First-principles data

CH$_{3}$ adsorbed on the Ru(10-15) surface with 1.8 preadsorbed acetylacetonate ligands per nm² (1.69 nm² cell, acac: acetylacetonate) was studied in rev-vdW-DF2 (remark: this method missed its lab check on clean surfaces; the clean surface's cell may differ in width), where its change in adsorption energy from the clean surface (positive if weaker) equals -0.10 eV.
The reaction O-H* + Zr(NMe2)4 → O-Zr(NMe2)3* + HNMe2 (first ligand exchange) on hydroxylated anatase TiO$_{2}$(001) with 4.7 terminal OH/nm² (surface supercell of 1.28 nm²) was studied in HSE06-D3(BJ)//r²SCAN+rVV10 (remark: not checked against measurements; other bonds change too), where its reaction energy (from the separated reactants to the separated products) equals -2.88 eV, its reaction energy (from the separated reactants to the adsorbed products, before desorption) equals -3.81 eV and its desorption energy of the gaseous product equals 0.93 eV.
Within HSE06-D3(BJ)//r²SCAN+rVV10, the reaction NH3(g) → NH2* + H* (dissociative adsorption; NH2 goes to the Al atom and H to the As atom) at two bonded surface atoms (bare Al and bare As) on adsorbate-free AlAs(110) (simulation cell of area 1.36 nm²) (remark: not checked against measurements) is found to have an adsorption energy before reaction (negative if bound) of -1.79 eV and a reaction energy (from the separated reactants to the product) of -0.34 eV.
Chlorine trapped by the aluminum vacancy in Ti$_{2}$AlN [No. 194] (Cl adjacent to 3 Ti, relative to the defect-free crystal and gas-phase Cl$_{2}$, pure Al as reservoir for the removed Al) was studied in r2SCAN meta-GGA (remark: not checked against measurements), where its solution energy (without zero-point energy) equals 1.53 eV and its solution energy (with zero-point energy) equals 1.56 eV.
the third intermediate in the aqueous cleavage of the Si-N bond of SiF3-NHSiF3 (a cluster model of silicon nitride) by F⁻ (3 further explicit waters, etchant at 1 mol/L, associative path; at this point: adduct) was studied in B3LYP-D4/C-PCM, where its Si-N distance (bond to the leaving group) equals 2.066 Å, its Si-O distance (new bond) equals 1.730 Å and its angle between the new bond and the bond to the leaving group equals 89 degrees.
Within rev-vdW-DF2, the elementary step AlCl3* + * → AlCl2* + Cl* on Mo(110) (remark: this method missed its lab check; it probably has a faster way to split; no saddle, as the path falls straight to the products; further bonds break past the saddle) is found to have an energy of the proposed path's top above the adsorbed reactant of 0.07 eV and an energy of the proposed path's top relative to the gas-phase reactant of -2.38 eV.
the bimolecular gas-phase insertion step SiF$_{2}$ + SiCl(CH$_{3}$)$_{3}$ → CH$_{3}$Si(CH$_{3}$)$_{2}$SiClF$_{2}$ was studied in transition-state theory with Eckart tunneling on ωB97M-V//ωB97X-D3(BJ) (remark: this method missed its lab check on rates; may be far slower at low pressure), where its log10 of the reaction probability per collision (100 °C, high-pressure limit) equals -16.0, its log10 of the reaction probability per collision (200 °C, high-pressure limit) equals -13.8, its log10 of the reaction probability per collision (300 °C, high-pressure limit) equals -12.3 and its log10 of the reaction probability per collision (400 °C, high-pressure limit) equals -11.3.
Within HSE06-D3(BJ)//r²SCAN+rVV10, the reaction SnCl3* + H* → SnCl2* + HCl(g) (elimination from an adsorbed fragment; the group's Cl leaves with the other site's H, and its Sn atom bonds to that site) at two bonded surface atoms (Ge-SnCl3 and Ge-H) on otherwise hydrogen-terminated Si(110) surface (simulation cell of area 1.25 nm²) (remark: not checked against measurements) is found to have a reaction energy (to the separated products) of 2.12 eV, a reaction energy (to the adsorbed products, before desorption) of 1.95 eV and a desorption energy of the gaseous product of 0.17 eV.
a w-AlN(0001) capacitor (Pt(111) electrodes, shorted, V = 0) (8 cation planes thick, fcc Pt strained to fit the film, abrupt single-domain model, with 1 N added for each outermost cation at its top interface, polarized toward the top interface) was studied in TASK on r²SCAN+rVV10 geometries (remark: not checked against measurements; an electrode reconstructed), where its out-of-plane electric field in the film (negative if it opposes the polarization) equals -7.0 MV/cm.
Ca on Al's site next to Mg on Al's site in wurtzite AlN [P63mc] (charge -1, spin 1/2, about Cs symmetry, nucleus: Al with 4 N at 1.88 to 1.90 Å, 3.22 Å from the atom with the most spin) was studied in DD-PBE0 on HSE06 geometries (remark: the isotropic part lacks core polarization), where its isotropic ²⁷Al hyperfine coupling a equals 1.24 MHz and its axial ²⁷Al hyperfine coupling b (A∥ = a + 2b) equals 0.68 MHz.
Si$_{2}$H$_{6}$/NbSi$_{2}$(10-12) (Si termination, N(CH$_{3}$)$_{2}$ precoverage 3.9 nm⁻²) (A = 1.53 nm²) was studied in RPBE//rev-vdW-DF2 (remark: the same calculation in rev-vdW-DF2 missed its lab check on clean surfaces; the layer rearranges into a higher form than its reference, and a lower one may exist; an adsorbed state may be short-lived; it may split as it lands), where its change in adsorption energy from the clean surface (positive if weaker) equals 1.15 eV.
Within transition-state theory on RPBE//r²SCAN+rVV10, the reaction O-SnMe3* + H2O → O-SnMe2(OH)* + CH4 (co-reactant's ligand exchange; following O-H* + SnMe4 → O-SnMe3* + CH4; the grafted Sn is bonded to one O of the surface) on α-cristobalite SiO$_{2}$(101) at a hydroxyl coverage of 4.9 nm⁻² (one OH per silanol Si) (simulation cell of area 1.63 nm²) (remark: r2SCAN+rVV10 missed its lab check on barriers) is found to have a log10 of the rate of crossing the barrier in s⁻¹ (from the gas at 1 Torr, per free site, 100 °C) of -12.6, a log10 of the rate of crossing the barrier in s⁻¹ (from the gas at 1 Torr, per free site, 200 °C) of -9.5, a log10 of the rate of crossing the barrier in s⁻¹ (from the gas at 1 Torr, per free site, 300 °C) of -7.5, a log10 of the rate of crossing the barrier in s⁻¹ (from the gas at 1 Torr, per free site, 400 °C) of -6.0, a log10 of the rate constant of crossing the barrier in s⁻¹ (from the adsorbed state, 100 °C) of -4.2 and a log10 of the rate constant of crossing the barrier in s⁻¹ (from the adsorbed state, 200 °C) of -0.6.
Interstitial F at the As core of the 30° Shockley partial in GaAs [F-43m] (Burgers vector 1/6⟨112⟩, line along ⟨110⟩, glide plane (111), core structure: glide set, with its core atoms paired along the line, one defect per 16.0 Å of line) was studied in HSE06 on r²SCAN geometries (remark: the same calculation in r2SCAN missed its lab check in Si; includes the potential of a charged line, which depends on the cell), where its binding energy to the dislocation (positive if they attract, Fermi level 0.12 eV above the valence band) equals 0.95 eV and its binding energy to the dislocation (positive if they attract, Fermi level 0.93 eV above the valence band) equals 1.17 eV.
Within DD-PBE0 on HSE06 geometries, a fluorine–zinc defect pair (F$_{O}$–Zn$_{Ga}$) in monoclinic gallium oxide (charge +1, spin 1/2, on the Ga site with 4 O at a mean 1.84 Å and the O site with 3 Ga at a mean 1.91 Å, about C1 symmetry, nucleus: F with 1 Zn at 2.02 Å and 2 Ga at 2.07 to 2.10 Å, part of the defect, 3.1 Å from the atom with the most spin) is found to have an isotropic ¹⁹F hyperfine coupling a of -3.91 MHz, an axial ¹⁹F hyperfine coupling b (A∥ = a + 2b) of 3.44 MHz and a net spin on the atom (in its Voronoi cell) of 0.000 electrons.
the gas-phase reaction WH$_{3}$Cl$_{3}$ + H$_{2}$ → WH$_{4}$Cl$_{2}$ + HCl was studied in transition-state theory with Eckart tunneling on PW6B95-D3(BJ)//ωB97X-D3(BJ) (remark: the same calculation in ωB97M-V missed its lab check on rates; a lower saddle may exist), where its log10 of the rate constant in cm³ molecule⁻¹ s⁻¹ (100 °C, high-pressure limit) equals -29.7, its log10 of the rate constant in cm³ molecule⁻¹ s⁻¹ (200 °C, high-pressure limit) equals -25.9, its log10 of the rate constant in cm³ molecule⁻¹ s⁻¹ (300 °C, high-pressure limit) equals -23.4 and its log10 of the rate constant in cm³ molecule⁻¹ s⁻¹ (400 °C, high-pressure limit) equals -21.6.
A Cl atom (in AlCl2; bonded to Al, and to Zn of the surface) of reacted AlCl3 (split into AlCl2 (on O and Zn) and Cl (on Zn)) on hydroxylated wz-ZnO(0001) (5.6 μ-OH nm⁻²) (surface coverage 0.92 nm⁻²) was studied in r²SCAN ΔSCF on r²SCAN+rVV10 geometries (remark: its lab check passed, but had no case like this; the slab has an unscreened polarization field; the slab's own field lowers the top's lines by roughly 0.2 eV against the substrate's; other products may be lower), where its core-level Cl 2p3/2 binding energy (from the vacuum level of the adsorbate-free surface, calibrated to one measured line) equals 202.80 eV.